Calculated properties

Calculations on a neutral Se monovacancy (V_Se) (site 3 of 3) in ordered Sb₂Te₁.₅Se₁.₅ in P1 (30-atom cell, μi = μi(pure element)) with vdW-DF-C09 (remark: doubtful: it includes the strain energy of another functional's geometry) yield a formation energy of 1.90 eV.
Calculations on omega-titanium (101̄0) (12.9-Å-thick slab) with RPBE yield a work function of 3.49 eV. In the lab, Ti (P63/mmc) shows a work function of 4.33 eV (clean surface in vacuum).